Formula; Space group; System; Method; Remark; Result
rhombohedral MgPb3S2Se2; R3m, #160; (11-20) facet, 4.1 Å thick film; DFT-HSE06; -; electron affinity 2.6 eV
hexagonal Ni2Ge; P63/mmc, #194; point defect Cd_Ge, 1 out of 12; DFT-PBEsol; -; density of states within about 0.4 eV of the Fermi energy 0.575 states/eV per atom
trigonal TiNiAl2; P3m1, #156; point defect Au_Ni, 1 out of 9; DFT-HSE06; -; density of states within about 0.4 eV of the Fermi energy 0.500 states/eV per atom
hexagonal Zr5Sb3As; P63/mcm, #193; point defect Pb_Sb, 1 out of 12; DFT-HSE06; -; ΔE_sub 0.8 eV
Sc4FeRh3; I4/mmm; neutral Fe vacancy, 32-atom cell; r2SCAN+rVV10; -; density of states within about 0.4 eV of the Fermi energy 0.387 states/eV per atom
Ti3Ru2Pt; P4/mmm; (101) surface, 11.7 Å film; DFT-PBEsol; -; density of states within about 0.2 eV of the Fermi energy 0.800 states/eV per atom
orthorhombic SrRh2SiGe; Cmme, #67; -; rev-vdW-DF2; -; density of states within about 0.4 eV of the Fermi energy 0.528 states/eV per atom
monoclinic Mo2SSeTe2; C2/m, #12; -; mBEEF; -; reciprocal of the direction-averaged inverse hole effective mass 1.256 m_e
orthorhombic AgBiSF2; Cmcm, #63; -; DFT-r2SCAN; -; average volume per atom 20 Å³ per atom
CoGa5; I4/mcm; neutral B interstitial, 24-atom cell, Co-rich; DFT (LDA); doubtful: it includes the strain energy of another functional's geometry; defect formation enthalpy ΔH_f 1.4 eV
Ta3B2; -; (101) slab, approx. thickness 9 Å, V instead of the outermost Ta; DFT-HSE06; -; E_vac − E_F 4.0 eV
orthorhombic Y2Ni4ZnGe3; C222, #21; point defect Al_Ni (site 2 of 3), 1 out of 12; r2SCAN+rVV10; -; density of states within about 0.4 eV of the Fermi energy 0.541 states/eV per atom
tetragonal InSnBi; I4mm, #107; (100) facet, 9.0 Å thick film; DFT-HSE06; doubtful; density of states within about 0.2 eV of the Fermi energy 0.451 states/eV per atom
orthorhombic Rb2PdF3Cl; Amm2, #38; (110) facet, 7.1 Å thick film; HISS; -; calculated lowest direct bandgap 5.121 eV
trigonal Sc3Rh2; P-3m1, #164; (0001) facet, 11.0 Å thick film; DFT-PBEsol; -; calculated VBM–CBM gap 0.0 eV
tetragonal CrMn2Co; P4/mmm, #123; neutral point defect Cr_Co, supercell of 32 atoms; DFT-r2SCAN; doubtful: a label or description may not fit the structure that was computed; mean radial displacement of the defect's first coordination shell (positive outward) 0.031 Å